DFT results

compound, symmetry, functional, result
CsBe₂AcF₈, #148, r2SCAN, Be–F nearest-neighbor distance 1.48 Å; Ac–F nearest-neighbor distance 2.45 Å; Cs–F nearest-neighbor distance 3.09 Å
Ta₂IrAu, #123, r2SCAN, Ta–Ir nearest-neighbor distance 2.78 Å; minimum Au–Au interatomic distance 2.85 Å
YInTe₂, #160, r²SCAN+rVV10, Y–Te nearest-neighbor distance 3.08 Å; In–Te nearest-neighbor distance 3.39 Å
URh₂Ge₂, #129, r2SCAN, Rh–Ge nearest-neighbor distance 2.40 Å; U–Ge nearest-neighbor distance 3.20 Å
Cu₂PuO₆, #2, r²SCAN+U+rVV10, Pu–O nearest-neighbor distance 1.75 Å; Cu–O nearest-neighbor distance 1.85 Å
Pt19Ge12, C2, r2SCAN, Pt–Ge nearest-neighbor distance 2.38 Å
SrMgGaAl₂, #44, r2SCAN, Ga–Al nearest-neighbor distance 2.56 Å; Mg–Ga nearest-neighbor distance 2.72 Å; Sr–Ga nearest-neighbor distance 3.38 Å
Zn₂Ga₄Al, #166, r2SCAN, Zn–Ga nearest-neighbor distance 2.59 Å; Ga–Al nearest-neighbor distance 2.84 Å; minimum Ga–Ga interatomic distance 2.84 Å
KCu₂CrCl₈, #2, r²SCAN+U+rVV10, Cu–Cl nearest-neighbor distance 2.29 Å; Cr–Cl nearest-neighbor distance 2.34 Å; K–Cl nearest-neighbor distance 3.22 Å
V₂RhPt₅, #55, r2SCAN, V–Pt nearest-neighbor distance 2.70 Å; V–Rh nearest-neighbor distance 2.70 Å; minimum Pt–Pt interatomic distance 2.73 Å
NiAlGe, #129, r2SCAN, Ni–Ge nearest-neighbor distance 2.47 Å; Ni–Al nearest-neighbor distance 2.48 Å
Ba₈Pd₂PtAu, #10, r2SCAN, Ba–Pt nearest-neighbor distance 3.15 Å; Ba–Pd nearest-neighbor distance 3.18 Å; Ba–Au nearest-neighbor distance 3.27 Å
TaCrB₄, #71, r2SCAN, minimum B–B interatomic distance 1.75 Å; Cr–B nearest-neighbor distance 2.38 Å; Ta–B nearest-neighbor distance 2.38 Å
ZrCoRhSi₂, #119, r2SCAN, Co–Si nearest-neighbor distance 2.31 Å; Rh–Si nearest-neighbor distance 2.31 Å; Zr–Si nearest-neighbor distance 2.94 Å
YScZn₂Sn₂, #194, r2SCAN, Zn–Sn nearest-neighbor distance 2.67 Å; Y–Zn nearest-neighbor distance 2.93 Å; Sc–Sn nearest-neighbor distance 3.04 Å
Ni₃Zn, #65, r2SCAN, minimum Ni–Ni interatomic distance 2.48 Å; Ni–Zn nearest-neighbor distance 2.48 Å
LaRu2As2, P4/nmm, r2SCAN, Ru–As nearest-neighbor distance 2.46 Å; La–As nearest-neighbor distance 3.21 Å
Ca₃Cu₂Ge₄, #12, r2SCAN, Cu–Ge nearest-neighbor distance 2.43 Å; Ca–Cu nearest-neighbor distance 3.02 Å; Ca–Ge nearest-neighbor distance 3.03 Å
Sc₄Ir₅Al, #123, r2SCAN, Ir–Al nearest-neighbor distance 2.66 Å; Sc–Ir nearest-neighbor distance 2.76 Å
Fr₃La(PO₄)₂, #164, r2SCAN, P–O nearest-neighbor distance 1.52 Å; La–O nearest-neighbor distance 2.41 Å; Fr–O nearest-neighbor distance 3.01 Å
C₉H₁₀N₄O₃, #2, r²SCAN+rVV10, H–O nearest-neighbor distance 0.99 Å; H–N nearest-neighbor distance 1.01 Å; C–H nearest-neighbor distance 1.08 Å; C–N nearest-neighbor distance 1.29 Å; O–N nearest-neighbor distance 1.32 Å; C–O nearest-neighbor distance 1.35 Å
Ag₄AuF₅, #71, r2SCAN, Ag–F nearest-neighbor distance 2.09 Å; Ag–Au nearest-neighbor distance 2.64 Å
LaZrS₃, #62, r2SCAN, Zr–S nearest-neighbor distance 2.53 Å; La–S nearest-neighbor distance 2.98 Å
CoRhSe₄, #10, r²SCAN+rVV10, Co–Se nearest-neighbor distance 2.37 Å; Rh–Se nearest-neighbor distance 2.47 Å